crystal; symmetry; system; functional; remark; surface energy γ [J m-2]
Pd₃Pb₃Bi₄; Fmmm; (111) surface plane; r2SCAN+rVV10; perhaps lowered by a distortion; 0.55
CsMo₂O₆; Cmmm; (131) surface plane; r²SCAN; -; 0.53
MgHfAs₂; P3m1; (0001) surface plane; r²SCAN; -; 0.90
4H-SrMnO3; P63/mmc; (10-11) surface; r²SCAN; -; 1.23
Cs2TeO4; Pnma; (011) surface; r2SCAN+rVV10; -; 0.35
Th₂Ni₁₁Zn₆; R-3m; (10-10) surface plane, NSP calculation; r²SCAN; -; 1.68
Ta6In3C4; P-3m1; (0001) surface; r²SCAN; -; 1.11
Zr₂N; I4₁/amd; (100) surface plane; PBEsol; -; 1.88
Rb₇Er₆IrS₁₄; R-3; (2-1-13) surface plane; r²SCAN; -; 0.51
Ir2Si; Fm-3m; (110) surface; r²SCAN; -; 2.22
MgPd₄; I4/m; (310) surface plane; r²SCAN; -; 1.64
theta-CuAl₂; -; (110) surface plane; r²SCAN; -; 1.17